First-principles data

diamond cubic Si [Fd-3m], Zn on Si's site, charge 0, spin 1, about C3v symmetry, nucleus: Si with 1 Zn at 2.34 Å and 3 Si at 2.34 Å, 2.34 Å from the atom with the most spin; DD-PBE0 on HSE06 geometries (remark: the ground state is unsure; sensitive to the k-mesh); net spin on the atom (in its Voronoi cell): 0.015 electrons
4H-SiC [P6<sub>3</sub>mc, no. 186], Cr on the Si site, 4H polytype, charge +1, spin 1/2, on the hexagonal site of Si, about C1 symmetry, nucleus: Si with 4 C at 1.87 to 1.91 Å, 3.11 Å from the atom with the most spin; DD-PBE0 on HSE06 geometries; net spin on the atom (in its Voronoi cell): 0.011 electrons
tetragonal SrTiO3 [I4/mcm], Cu on Ti's site, charge -2, spin 1/2, about C1 symmetry, nucleus: Cu with 6 O at 1.98 to 2.11 Å, part of the defect and with the most spin; PBEsol on HSE06 geometries (remark: some of the distortion may be the host's own); net spin on the atom (in its Voronoi cell): 0.617 electrons
Ge, lattice vacancy, at the measured lattice, charge -3, spin 1/2, about C1 symmetry, nucleus: Ge with 4 Ge at 2.46 to 2.51 Å, 5.68 Å from the atom with the most spin; r2SCAN on HSE06 geometries (remark: probably depends on the cell's size; sensitive to the k-mesh); net spin on the atom (in its Voronoi cell): 0.018 electrons
monoclinic HfO2 [P21/c], interstitial Co, charge +2, spin 1/2, about Ci symmetry, nucleus: Hf with 7 O at 2.02 to 2.27 Å, 4.69 Å from the atom with the most spin, mean of 2 alike; HSE06; net spin on the atom (in its Voronoi cell): 0.002 electrons; net d spin on the atom (in its PAW sphere): 0.002 electrons
HfZrO4 [Pc], Ge on Hf's site, polar orthorhombic phase, Hf and Zr in alternate (001) planes, charge -1, spin 1/2, about C1 symmetry, nucleus: Zr with 7 O at 2.06 to 2.29 Å, 3.45 Å from the atom with the most spin; r2SCAN on HSE06 geometries (remark: this charge is never the stable one); net spin on the atom (in its Voronoi cell): 0.003 electrons
alpha-Al<sub>2</sub>O<sub>3</sub>, Cu interstitial defect, charge 0, spin 1/2, about C1 symmetry, nucleus: Cu with 6 O at 2.01 to 2.35 Å and 2 Al at 2.12 to 2.28 Å, part of the defect, 2.12 Å from the atom with the most spin; PBEsol on HSE06 geometries (remark: this charge is never the stable one); net spin on the atom (in its Voronoi cell): 0.200 electrons
monoclinic InGaZnO<sub>4</sub> [P2/m, no. 10], Mn on the Ga site, Ga and Zn ordered in rows, charge +2, spin 1, about Cs symmetry, nucleus: Mn with 5 O at 1.67 to 2.09 Å, part of the defect and with the most spin; DD-PBE0 on HSE06 geometries; net spin on the atom (in its Voronoi cell): 2.037 electrons
zinc-blende Si<sub>0.5</sub>Ge<sub>0.5</sub>, Cu interstitial defect, an ordered alloy, charge 0, spin 1/2, about Td symmetry, nucleus: Ge with 4 Si at 2.40 to 2.41 Å, 4.86 Å from the atom with the most spin, mean of 4 alike; r2SCAN on HSE06 geometries (remark: probably depends on the cell's size); net spin on the atom (in its Voronoi cell): 0.024 electrons
β-Si<sub>3</sub>N<sub>4</sub> [P6<sub>3</sub>/m, no. 176], P on the N site, charge -1, spin 1/2, on the N site with 3 Si at a mean 1.74 Å, about C1 symmetry, nucleus: Si with 4 N at 1.72 to 1.80 Å and 1 Si at 2.45 Å, 2.45 Å from the atom with the most spin; HSE06 (remark: this charge is never the stable one); net spin on the atom (in its Voronoi cell): 0.181 electrons; net s spin on the atom (in its PAW sphere): 0.005 electrons; net p spin on the atom (in its PAW sphere): 0.042 electrons; net d spin on the atom (in its PAW sphere): 0.035 electrons
rutile GeO2 [P42/mnm], vacancy of Ge next to a vacancy of O, charge -1, spin 1/2, about Cs symmetry, nucleus: O with 2 Ge at 1.78 Å, 2.78 Å from the atom with the most spin, mean of 2 alike; r2SCAN on HSE06 geometries; net spin on the atom (in its Voronoi cell): 0.040 electrons
monoclinic ZrO<sub>2</sub>, C on the O site, charge +2, spin 1, on the O site with 3 Zr at a mean 2.09 Å, about C1 symmetry, nucleus: C with 1 O at 1.32 Å and 3 Zr at 2.37 to 2.44 Å, part of the defect and with the most spin; r2SCAN on HSE06 geometries (remark: this charge is never the stable one; the ground state is unsure); net spin on the atom (in its Voronoi cell): 1.192 electrons
α-quartz SiO<sub>2</sub> [P3<sub>2</sub>21, no. 154], Ge on the Si site paired with C on the Si site, charge +1, spin 1/2, about C1 symmetry, nucleus: Si with 4 O at 1.61 Å, 4.12 Å from the atom with the most spin; HSE06; net spin on the atom (in its Voronoi cell): 0.000 electrons
sinoite (Si<sub>2</sub>N<sub>2</sub>O), H interstitial defect paired with a N-on-O antisite, charge -1, spin 1/2, about Cs symmetry, nucleus: Si with 4 N at 1.70 to 1.82 Å, with the most spin, mean of 2 alike; HSE06 (remark: this charge is never the stable one); net spin on the atom (in its Voronoi cell): 0.227 electrons; net s spin on the atom (in its PAW sphere): 0.011 electrons; net p spin on the atom (in its PAW sphere): 0.046 electrons; net d spin on the atom (in its PAW sphere): 0.025 electrons
anatase TiO2 [I41/amd], Fe on Ti's site, charge -2, spin 2, about D2d symmetry, nucleus: Fe with 6 O at 2.04 to 2.11 Å, part of the defect and with the most spin; DD-PBE0 on HSE06 geometries; net spin on the atom (in its Voronoi cell): 3.788 electrons
cubic Y<sub>2</sub>O<sub>3</sub> [Ia-3, no. 206], N on the O site, charge 0, spin 1/2, about C1 symmetry, nucleus: Y with 5 O at 2.22 to 2.33 Å and 1 N at 2.42 Å, 2.42 Å from the atom with the most spin; DD-PBE0 on HSE06 geometries; net spin on the atom (in its Voronoi cell): 0.038 electrons